DFT results

PET-OMAD-S (machine-learned potential) predicts that trigonal Cu6HfZr2As6 [No. 162] has a ΔE_f of -0.46 eV atom⁻¹. r2SCAN gives trigonal HgAlSCl [No. 156] (remark: doubtful: it relaxed to a cell whose proportions differ from the given one's by over 8%) a ΔE_f of -1.08 eV atom⁻¹.